Simulation summary

OsAl [Pm-3m], dissolved Fe, rich limits set by the pure elements or spontaneous vacancies, ignoring other compounds / PBEsol on r2SCAN geometries (remark: the same calculation in r2SCAN missed its lab check; this route is in doubt) / equilibrium E_a for Os-vacancy-assisted diffusion from the ground-state site, Os-rich 4.24 eV / equilibrium E_a for Os-vacancy-assisted diffusion from the ground-state site, Al-rich 3.47 eV